{"compound": "cobalt monosilicide", "space_group": "Pnma", "system": "(001) in-plane biaxial strain of +1.2%", "method": "DFT-PBEsol", "lowest zone-centre optic mode frequency (negative when imaginary) [cm⁻¹]": 145.8}
{"compound": "Cs2MoOF5", "space_group": "I4mm", "system": "under biaxial strain of -3.6% in the (001) plane, other dimensions fixed", "method": "DFT-r2SCAN", "lowest zone-centre optic mode frequency (negative when imaginary) [cm⁻¹]": 67.96}
{"compound": "BaAlSb2O8", "space_group": "P-3m1", "method": "DFT (LDA)", "lowest zone-centre optic mode frequency (negative when imaginary) [cm⁻¹]": -116.2}
{"compound": "HfTi3Zr4N2", "space_group": "Fmmm", "method": "DFT-HSE06", "lowest zone-centre optic mode frequency (negative when imaginary) [cm⁻¹]": 88.24}
{"compound": "PbSnSSe", "space_group": "R3m", "system": "at 1.5 GPa", "method": "PET-OMAD-S (machine-learned potential)", "lowest zone-centre optic mode frequency (negative when imaginary) [cm⁻¹]": 43.29}
{"compound": "ordered Ga0.5Al0.5P", "space_group": "R3m", "method": "DFT-r2SCAN", "lowest zone-centre optic mode frequency (negative when imaginary) [cm⁻¹]": 74.18}
{"compound": "Ca2CdTe3", "space_group": "P-3m1", "method": "DFT-PBEsol", "lowest zone-centre optic mode frequency (negative when imaginary) [cm⁻¹]": 56.26, "one-third of the trace of the high-frequency dielectric tensor": 8.604, "direction-averaged n(0)": 2.933}
{"compound": "Na2ScSbSe4", "space_group": "P2/m", "method": "MACE-MPA-0 (machine-learned potential)", "lowest zone-centre optic mode frequency (negative when imaginary) [cm⁻¹]": 61.31}
{"compound": "Si7C", "space_group": "I-42m", "system": "at 10 GPa", "method": "DFT-PBEsol", "lowest zone-centre optic mode frequency (negative when imaginary) [cm⁻¹]": 126.4, "directionally averaged lattice thermal conductivity κL at 300 K [W/m·K]": 65.09, "300 K lattice thermal conductivity (LTC) transverse to the c axis [W/m·K]": 70.20, "c-axis component of the lattice thermal conductivity tensor at 300 K [W/m·K]": 54.86, "average lattice thermal conductivity of the isotopically pure crystal at 300 K [W/m·K]": 67.60}
{"compound": "Ta2PdSb3", "space_group": "P-4m2", "system": "in the unit cell of Zr2PdSb3", "method": "DFT-HSE06", "lowest zone-centre optic mode frequency (negative when imaginary) [cm⁻¹]": 67.19}
{"compound": "HfPtS4", "space_group": "P-3m1", "method": "DFT (LDA)", "lowest zone-centre optic mode frequency (negative when imaginary) [cm⁻¹]": 32.52}
{"compound": "BaMgAu2", "space_group": "R-3m", "method": "DFT-HSE06", "lowest zone-centre optic mode frequency (negative when imaginary) [cm⁻¹]": 64.61}
{"compound": "ZnHfN2", "space_group": "R-3m", "method": "DFT-HSE06", "lowest zone-centre optic mode frequency (negative when imaginary) [cm⁻¹]": 61.18}
{"compound": "SrCa2Ga4", "space_group": "Immm", "system": "(001) in-plane biaxial strain of +3.6%", "method": "DFT-PBEsol", "lowest zone-centre optic mode frequency (negative when imaginary) [cm⁻¹]": 60.02}
{"compound": "Ge6S2SeTe3", "space_group": "C2/m", "method": "PET-MAD-S 1.6 (machine-learned potential)", "lowest zone-centre optic mode frequency (negative when imaginary) [cm⁻¹]": -134.4}
{"compound": "Mg5S3SeTe", "space_group": "R3m", "method": "MACE-MPA-0 (machine-learned potential)", "lowest zone-centre optic mode frequency (negative when imaginary) [cm⁻¹]": 31.23}
{"compound": "AgPt7Ge2", "space_group": "Cm", "method": "DFT-r2SCAN", "lowest zone-centre optic mode frequency (negative when imaginary) [cm⁻¹]": 41.25}
{"compound": "CaAu2GeS4", "space_group": "I222", "method": "PET-OMat-S (machine-learned potential)", "lowest zone-centre optic mode frequency (negative when imaginary) [cm⁻¹]": 34.10}
{"compound": "Co2PtPd", "space_group": "P4/mmm", "method": "DFT-r2SCAN", "lowest zone-centre optic mode frequency (negative when imaginary) [cm⁻¹]": 115.5}
{"compound": "Ba2HfS2Se2", "space_group": "I4/mmm", "system": "(001) in-plane biaxial strain of +2.4%", "method": "DFT-HSE06", "lowest zone-centre optic mode frequency (negative when imaginary) [cm⁻¹]": 46.06}
{"compound": "NaLiCdTiO4", "space_group": "I-4", "system": "+3% biaxial strain in the (001) plane, other dimensions held", "method": "DFT-PBEsol", "lowest zone-centre optic mode frequency (negative when imaginary) [cm⁻¹]": 133.3, "one-third of the trace of the high-frequency dielectric tensor": 3.579, "direction-averaged n(0)": 1.892, "signed birefringence (nε − nω)": 0.055}
{"compound": "LaScAl2", "space_group": "P4/mmm", "method": "BEEF-vdW", "lowest zone-centre optic mode frequency (negative when imaginary) [cm⁻¹]": 130.5}
{"compound": "SrCo2Pb2", "space_group": "I4/mmm", "system": "in the unit cell of SrCo2Sn2", "method": "DFT-r2SCAN", "lowest zone-centre optic mode frequency (negative when imaginary) [cm⁻¹]": 57.95}
{"compound": "ordered BaGa0.5Al0.5", "space_group": "R3m", "method": "optB88-vdW", "lowest zone-centre optic mode frequency (negative when imaginary) [cm⁻¹]": 49.83}